DFT results

Calculations on VTa2O6 in P42/mnm, no. 136 with r2SCAN+U yield a first moment of the normalized tantalum partial phonon density of states of 167 cm⁻¹, a first moment of the normalized vanadium partial phonon density of states of 256 cm⁻¹ and a first moment of the normalized oxygen partial phonon density of states of 453 cm⁻¹. Calculations on LuTlTe2 in R-3m, no. 166 with r2SCAN+rVV10 yield a first moment of the normalized thallium partial phonon density of states of 43 cm⁻¹, a first moment of the normalized lutetium partial phonon density of states of 90 cm⁻¹ and a first moment of the normalized tellurium partial phonon density of states of 98 cm⁻¹. With r2SCAN+rVV10, we obtain for RbPSe2S in Immm, no. 71 a first moment of the normalized rubidium partial phonon density of states of 66 cm⁻¹, a first moment of the normalized phosphorus partial phonon density of states of 381 cm⁻¹, a first moment of the normalized selenium partial phonon density of states of 119 cm⁻¹ and a first moment of the normalized sulfur partial phonon density of states of 241 cm⁻¹. With r2SCAN+rVV10, we obtain for AcHICl in R3m a first moment of the normalized actinium partial phonon density of states of 90 cm⁻¹, a first moment of the normalized hydrogen partial phonon density of states of 902 cm⁻¹, a first moment of the normalized iodine partial phonon density of states of 82 cm⁻¹ and a first moment of the normalized chlorine partial phonon density of states of 160 cm⁻¹. With r2SCAN+U, we obtain for WCrO4 in Cmmm, no. 65 a first moment of the normalized chromium partial phonon density of states of 312 cm⁻¹, a first moment of the normalized tungsten partial phonon density of states of 186 cm⁻¹ and a first moment of the normalized oxygen partial phonon density of states of 486 cm⁻¹. With r2SCAN, we obtain for TaZr5Si4 in P4/m, no. 83 a first moment of the normalized zirconium partial phonon density of states of 180 cm⁻¹, a first moment of the normalized tantalum partial phonon density of states of 124 cm⁻¹ and a first moment of the normalized silicon partial phonon density of states of 322 cm⁻¹. Calculations on SrLi2GeS4 in I-42m, no. 121 with r2SCAN yield a first moment of the normalized lithium partial phonon density of states of 307 cm⁻¹, a first moment of the normalized strontium partial phonon density of states of 103 cm⁻¹, a first moment of the normalized germanium partial phonon density of states of 217 cm⁻¹ and a first moment of the normalized sulfur partial phonon density of states of 232 cm⁻¹. With r2SCAN, we obtain for MoO3 in Pc, no. 7 a first moment of the normalized molybdenum partial phonon density of states of 281 cm⁻¹ and a first moment of the normalized oxygen partial phonon density of states of 452 cm⁻¹. Calculations on Co2O(PO4) in C2/c with r2SCAN+U yield a first moment of the normalized cobalt partial phonon density of states of 223 cm⁻¹, a first moment of the normalized phosphorus partial phonon density of states of 644 cm⁻¹ and a first moment of the normalized oxygen partial phonon density of states of 496 cm⁻¹. With r2SCAN, we obtain for CaZn2O10P2 in C2/c, no. 15 a first moment of the normalized calcium partial phonon density of states of 207 cm⁻¹, a first moment of the normalized zinc partial phonon density of states of 185 cm⁻¹, a first moment of the normalized phosphorus partial phonon density of states of 643 cm⁻¹ and a first moment of the normalized oxygen partial phonon density of states of 476 cm⁻¹. Calculations on In2HgCu2S5 in Cm, no. 8 with r2SCAN yield a first moment of the normalized copper partial phonon density of states of 108 cm⁻¹, a first moment of the normalized mercury partial phonon density of states of 56 cm⁻¹, a first moment of the normalized indium partial phonon density of states of 122 cm⁻¹ and a first moment of the normalized sulfur partial phonon density of states of 255 cm⁻¹. With r2SCAN+rVV10, we obtain for chalcopyrite CdGeAs2 a first moment of the normalized cadmium partial phonon density of states of 101 cm⁻¹, a first moment of the normalized germanium partial phonon density of states of 187 cm⁻¹ and a first moment of the normalized arsenic partial phonon density of states of 175 cm⁻¹. With r2SCAN, we obtain for CdCN2 in R-3m a first moment of the normalized cadmium partial phonon density of states of 116 cm⁻¹, a first moment of the normalized carbon partial phonon density of states of 846 cm⁻¹ and a first moment of the normalized nitrogen partial phonon density of states of 561 cm⁻¹. With r2SCAN, we obtain for AlGa2Cu8 in C2/m, no. 12 a first moment of the normalized copper partial phonon density of states of 157 cm⁻¹, a first moment of the normalized gallium partial phonon density of states of 159 cm⁻¹ and a first moment of the normalized aluminum partial phonon density of states of 270 cm⁻¹. Calculations on Cs2HfI6 in Fm-3m with r2SCAN+rVV10 yield a first moment of the normalized cesium partial phonon density of states of 43 cm⁻¹, a first moment of the normalized hafnium partial phonon density of states of 105 cm⁻¹ and a first moment of the normalized iodine partial phonon density of states of 74 cm⁻¹. Calculations on KCr3S2O14H6 in R-3m, no. 166 with r2SCAN+U yield a first moment of the normalized potassium partial phonon density of states of 137 cm⁻¹, a first moment of the normalized chromium partial phonon density of states of 320 cm⁻¹, a first moment of the normalized hydrogen partial phonon density of states of 1678 cm⁻¹, a first moment of the normalized sulfur partial phonon density of states of 686 cm⁻¹ and a first moment of the normalized oxygen partial phonon density of states of 500 cm⁻¹. With r2SCAN, we obtain for Fe3Ge2 in R-3m, no. 166 a first moment of the normalized iron partial phonon density of states of 215 cm⁻¹ and a first moment of the normalized germanium partial phonon density of states of 171 cm⁻¹. With r2SCAN, we obtain for Ca2SiO4 in P21/c, no. 14 a first moment of the normalized calcium partial phonon density of states of 225 cm⁻¹, a first moment of the normalized silicon partial phonon density of states of 594 cm⁻¹ and a first moment of the normalized oxygen partial phonon density of states of 458 cm⁻¹. Calculations on InNbTe2O8 in Pca21, no. 29 with r2SCAN yield a first moment of the normalized indium partial phonon density of states of 156 cm⁻¹, a first moment of the normalized niobium partial phonon density of states of 250 cm⁻¹, a first moment of the normalized tellurium partial phonon density of states of 184 cm⁻¹ and a first moment of the normalized oxygen partial phonon density of states of 426 cm⁻¹. Calculations on CH4LiO3P in P21/c with r2SCAN+rVV10 yield a first moment of the normalized lithium partial phonon density of states of 429 cm⁻¹, a first moment of the normalized hydrogen partial phonon density of states of 1596 cm⁻¹, a first moment of the normalized carbon partial phonon density of states of 700 cm⁻¹, a first moment of the normalized phosphorus partial phonon density of states of 603 cm⁻¹ and a first moment of the normalized oxygen partial phonon density of states of 490 cm⁻¹. With r2SCAN, we obtain for ZnCaPF in P4/nmm, no. 129 a first moment of the normalized calcium partial phonon density of states of 185 cm⁻¹, a first moment of the normalized zinc partial phonon density of states of 141 cm⁻¹, a first moment of the normalized phosphorus partial phonon density of states of 254 cm⁻¹ and a first moment of the normalized fluorine partial phonon density of states of 270 cm⁻¹. With r2SCAN+rVV10, we obtain for Tl2CN2 in P-1 a first moment of the normalized thallium partial phonon density of states of 57 cm⁻¹, a first moment of the normalized carbon partial phonon density of states of 819 cm⁻¹ and a first moment of the normalized nitrogen partial phonon density of states of 510 cm⁻¹. With r2SCAN, we obtain for Ba3Co(CN)3 in P63/m a first moment of the normalized barium partial phonon density of states of 89 cm⁻¹, a first moment of the normalized cobalt partial phonon density of states of 273 cm⁻¹, a first moment of the normalized carbon partial phonon density of states of 716 cm⁻¹ and a first moment of the normalized nitrogen partial phonon density of states of 487 cm⁻¹. Calculations on TlNa3Br6 in P21/c, no. 14 with r2SCAN+rVV10 yield a first moment of the normalized sodium partial phonon density of states of 128 cm⁻¹, a first moment of the normalized thallium partial phonon density of states of 83 cm⁻¹ and a first moment of the normalized bromine partial phonon density of states of 90 cm⁻¹.